First-principles data

Calculations on PO adsorbed on the (111) facet of NiSi<sub>2</sub> with Si as the terminating layer with rev-vdW-DF2 yield a shortest interfacial O–Si bond, adsorbate O to surface Si of 1.72 Å, a shortest interfacial P–Ni bond, adsorbate P to surface Ni of 2.34 Å, a shortest interfacial P–Si bond, adsorbate P to surface Si of 2.47 Å and an oxygen–phosphorus bond length in the adsorbate of 1.69 Å.
With rev-vdW-DF2, we obtain for Mo(acac)3 adsorbed on Mo(110) (acac: acetylacetonate) a maximum C–H bond distance in the adsorbate of 1.16 Å and a maximum Mo–O bond distance in the adsorbate of 2.11 Å.
With LAK on r2SCAN geometries, we obtain for Zn-substituted GaN (P63mc, Ga-site dopant fraction 1.39%, dopant density 6.1×10²⁰ cm⁻³) (neutral dopants in a periodic supercell, undoped r2SCAN lattice parameters, without SOC) (remark: the same calculation in HSE06 missed its lab check; the mass is rough, as the band is strongly mixed) an optical effective mass of the valence-band holes of 1.76 m_0 and a bare plasma frequency ω<sub>p</sub> of 0.692 eV.
Calculations on a Cl atom (bonded to Si; accepting 2 H bonds from O) of intact adsorbed SiH3Cl on amorphous Al<sub>2</sub>O<sub>3</sub> surface at a coverage of 7.2 OH per nm² (surface coverage 0.90 nm⁻²) with PBEsol ΔSCF on r2SCAN+rVV10 geometries (remark: not checked against measurements; one small patch, and a learned potential made the glass; the surface is metastable, as it has a lower form; a bond of the surface opens) yield a Cl 2p3/2 binding energy shift relative to Cl bonded to Si in gas-phase SiH<sub>3</sub>Cl of -2.84 eV.
Calculations on TiOsSi (space group Ima2) (r2SCAN structure, axes c < a < b) with r2SCAN + Boltzmann transport with a constant mean free path (remark: this method missed its lab check; a component's sign depends on the scattering that is assumed; the bands' parts of the mean Hall coefficient nearly cancel, so unequal scattering could change even its sign; so anisotropic that a polycrystal's value can lie far from the mean) yield a low-field Hall coefficient R<sub>0</sub> for H ∥ a at T = 295 K of 0.452 ×10⁻¹⁰ m³/C, a 295 K ordinary Hall coeff. (low field, B along b, − for electrons, + for holes) of 5.53 ×10⁻¹⁰ m³/C, an ordinary Hall coefficient R<sub>0</sub> in the low-field limit (T = 295 K, H ∥ c, negative for electrons) of -9.71 ×10⁻¹⁰ m³/C and a direction-averaged initial slope dρ_H/dB of the ordinary Hall resistivity at 295 K (negative if electron-like) of -1.25 ×10⁻¹⁰ m³/C.
With PBEsol ΔSCF on r2SCAN+rVV10 geometries, we obtain for an N atom (in C9H17N2Zr; bonded to 2 C and Zr; accepting an H bond from N; one of 2 alike) of the adsorbed product of the step N-H* + ZrCp(NMe2)3 → N-Zr(C5H5)(NMe2)2* + HNMe2 on (0001) face of beta-Si<sub>3</sub>N<sub>4</sub> bearing 6.0 NH<sub>2</sub> and 6.0 NH species per square nanometre (surface coverage 0.67 nm⁻²) (remark: its lab check passed, but had no case like this; the product may have lower forms) an E<sub>B</sub>(N 1s) (adsorbate-free surface E<sub>vac</sub> = 0, calibrated to one experimental line) of 402.03 eV and a nitrogen 1s core-electron binding energy shift (ΔCEBE) from the same level in the substrate of 1.48 eV.
With RPBE-D3//r2SCAN+rVV10, we obtain for hexafluoroacetylacetone (enol) adsorbed on bare monoclinic ZrO2(-111) (non-dissociative adsorption, θ = 0.75 nm⁻²) (remark: not checked against measurements; at best metastable, as a reacted form is lower in r2SCAN+rVV10) a ΔE<sub>ads</sub> (negative means binding) of -1.39 eV.
Calculations on interstitial zinc (Zn<sub>i</sub>) diffusion in Ti<sub>5</sub>Si<sub>3</sub> (space group P6<sub>3</sub>/mcm, #193) with PBEsol on r2SCAN geometries (remark: not checked against measurements) yield an E<sub>m</sub> along [001] of 1.01 eV, an E<sub>m</sub> (3D), upper bound of 3.83 eV and a solution energy at the highest saddle point, relative to bulk Zn of 2.17 eV.
Calculations on an O atom (bonded to 2 In and 2 Zn at 1.96 to 2.16 Å) in reduced-density amorphous InGaZnO<sub>4</sub> (ρ = 5.53 g cm⁻³) (defect-free, melt-quenched sample 2) with LAK on r2SCAN geometries (remark: such values missed their lab check; a learned potential made the glass) yield a ¹⁷O quadrupole coupling C_Q (eQV_zz/h) of 1.71 MHz.
Calculations on the gas-phase dissociative ionization e⁻ + Se(NH2)(OiPr) → Se(OiPr) + NH2⁺ + 2 e⁻ with ωB97M-V//ωB97X-D3(BJ) (remark: not checked against measurements) yield a thermodynamic threshold (T = 0 K) of 13.65 eV.
Calculations on the reaction [C2H3O2]* + Mo(C6H6)2 → [C2H3O2]Mo(C6H6)* + C6H6 at a full inhibitor layer of acetic acid (bound by AcOH + OH* → C2H3O2* + H2O; 3.4 per nm²) on a-SiO<sub>2</sub> with a surface OH coverage of 4.1 per nm² (lateral cell area 1.45 nm², under 10 Pa of gas) with transition-state theory on HSE06-D3(BJ)//r2SCAN+rVV10 (remark: not checked against measurements; from a constrained structure, not a true saddle; one patch of a glass that a learned potential made; the slab has a lower form; with estimated vibrations) yield an Arrhenius E<sub>a</sub> of the reaction from the adsorbed state at 250 °C of 2.16 eV and a log10 of the rate constant from the adsorbed state in s⁻¹ at 250 °C of -8.8.
With DFT-r2SCAN, we obtain for interstitial O<sub>2</sub> in a-InGaZnO with In:Ga:Zn = 4:1:1 (E<sub>F</sub> at the CBM, relative to O<sub>2</sub> gas) (remark: a learned potential made the glass; not checked against measurements, and a related check on crystals missed; without dispersion) a σ(E<sub>f</sub>) across void-adjacent sites for q = 0 of 0.28 eV, a σ(E<sub>f</sub>) across void-adjacent sites for q = -1 of 0.31 eV and a σ(E<sub>f</sub>) across void-adjacent sites for q = -2 of 0.27 eV.
Calculations on Rh(acac)3 adsorbed on Rh(111) precovered with 5.1 O per nm² (1.57 nm² cell, acac: acetylacetonate) with rev-vdW-DF2 yield a total net Bader charge summed over the adsorbate atoms of -0.42 e, a Δφ on adsorption of -1.75 eV and a highest harmonic vibrational frequency of the adsorbate of 3113 1/cm.
Calculations on the reaction Mo(cht)(CO)3 → C10H7MoO3* + H* (by C-H scission; Mo(cht)(CO)3 = tricarbonyl(cycloheptatriene)molybdenum) at a full inhibitor layer of acetic acid (bound by AcOH → C2H3O2* + ½ H2; 7.4 per nm²), less one molecule per cell, on bare W(110) (1.48 nm² cell) with optB88-vdW//r2SCAN+rVV10 (remark: not checked against measurements; a lower path may exist) yield an E<sub>TS</sub> relative to the separated reactants of 2.63 eV, an activation barrier from the adsorbed state of 3.28 eV and a change in transition-state energy on inhibition, inhibited minus uninhibited, most favourable site on each surface of 7.35 eV.
With harmonic transition-state theory on RPBE//rev-vdW-DF2, we obtain for the surface reaction cyclo[C(CH<sub>3</sub>)CH<sub>2</sub>CH<sub>2</sub>CH<sub>2</sub>CH](ads) → cyclo[C(CH<sub>3</sub>)CH<sub>2</sub>CH<sub>2</sub>CHCH](ads) + H(ads) on Ru(0001) a log10 of the backward rate constant in site⁻¹ s⁻¹ at 300 °C and unit coverages of 7.9 and a log10 of the reactive uptake coefficient per gas-surface collision at T = 300 °C of -8.4.
Calculations on the gas-phase dissociative electron attachment e⁻ + TiCl3(O2CH) → TiCl3 + O2CH⁻ with B2GP-PLYP-D3(BJ)//ωB97X-D3(BJ) (remark: not checked against measurements) yield a thermodynamic threshold (T = 0 K) of 0.69 eV.
Calculations on gaseous VH⁺ (quartet, cation of: vanadium monohydride) with ωB97X-D3(BJ) yield a charge on the V atom from Hirshfeld population analysis (HPA) of 1.09 e, a charge on the H atom from Hirshfeld population analysis (HPA) of -0.09 e, a V Hirshfeld spin population of 3.02 and a H Hirshfeld spin population of -0.02.
Calculations on the surface reaction CH<sub>3</sub>N(ads) → CH<sub>3</sub>(ads) + N(ads) on ε-TaN(10-11) with N termination with harmonic transition-state theory on r2SCAN+rVV10//rev-vdW-DF2 (remark: the same calculation in rev-vdW-DF2 missed its lab check on barriers) yield a log10 of the rate constant of the forward reaction in s⁻¹ at 200 °C of -3.2, a log10 of the rate constant of the forward reaction in s⁻¹ at 300 °C of -0.3, a log10 of the rate constant of the forward reaction in s⁻¹ at 400 °C of 1.7 and a log10 of the backward rate constant in site⁻¹ s⁻¹ at 300 °C and unit coverages of -4.7.
Calculations on the first transition state in the aqueous cleavage of the Si-N bond of Si(OH)3-N(SiH3)2 (a cluster model of silicon nitride) by HO2⁻ (keeping its O-O bond) (3 further explicit waters, etchant at 1 mol/L, associative path; at this point: Si-O forms) with ωB97M-V/SMD//B3LYP-D4 yield a WBI of the Si–N bond to the leaving group of 0.71, an IAO charge on the central Si atom of 1.85 e, an IAO partial charge of the leaving nitrogen atom of -1.34 e and a Wiberg bond order of the Si–O bond being formed of 0.18.
Calculations on epsilon-NiIn (space group P6/mmm) (r2SCAN structure) with r2SCAN + spin-orbit coupling + Boltzmann transport with a constant mean free path (remark: the same calculation in r2SCAN missed its lab check; so anisotropic that a polycrystal's value can lie far from the mean) yield a 295 K Hall concentration (unsigned, from the mean Hall coefficient) of 1.51 ×10²² cm⁻³ and a μ<sub>Hall</sub>/ℓ (T = 295 K, MFP ℓ in nm) of 3.08 cm2/V·s.
With HSE06 ΔSCF, we obtain for a Ga atom (bonded to 2 O at 1.90 to 1.93 Å and 2 As at 2.42 to 2.47 Å; 1.0 Å into the In0.5Ga0.5As from the interface) in a stack of Al<sub>2</sub>O<sub>3</sub> film on a cation-terminated (001) In<sub>0.5</sub>Ga<sub>0.5</sub>As substrate (remark: atoms' shifts narrowly missed their lab check; one small model of the interface; the alloy is an ordered stand-in) a gallium 2p binding energy minus its average over the interior of the In<sub>0.5</sub>Ga<sub>0.5</sub>As of 0.20 eV.
Calculations on a surface Cu atom (bonded to 2 H and 9 Cu; 0.1 Å above the adsorbate-free surface's top heavy atom) beside reacted GeH2 (split into Ge (on Cu) and 2 × H (on Cu)) on bare Cu(111) (coverage 1.14 per nm²) with RPBE ΔSCF on r2SCAN+rVV10 geometries (remark: its lab check passed, but had no case like this; other products may be lower) yield a binding energy of the Cu 2p3/2 photoemission line (zero at the Fermi level, calibrated using one measured line) of 932.86 eV and a copper 2p3/2 core-electron binding energy shift (ΔCEBE) from the same level in the substrate of 0.05 eV.
With RPBE on rescaled r2SCAN geometries, we obtain for a freestanding nanowire (growth direction [111], diameter 0.96 nm) of IrAl (space group Pm-3m, #221) (modeled as a periodic Al<sub>14</sub>Ir<sub>14</sub> cell of 28 atoms) (remark: functionals differ widely on its moments) a largest local magnetic moment on any atom of 0.00 μB.
With transition-state theory with Eckart tunneling on ωB97M-V//ωB97X-D3(BJ), we obtain for the gas-phase ligand exchange SiH2Cl2 + Al(N(CH3)2)3 → SiHCl2N(CH3)2 + AlH(N(CH3)2)2 (remark: not checked against measurements; a lower saddle may exist; overstated, as the saddle lies below the reactants) a log₁₀ reaction probability per collision (100 °C, high-pressure limit) of -6.0, a log₁₀ reaction probability per collision (200 °C, high-pressure limit) of -6.2, a log₁₀ reaction probability per collision (300 °C, high-pressure limit) of -6.3 and a log₁₀ reaction probability per collision (400 °C, high-pressure limit) of -6.3.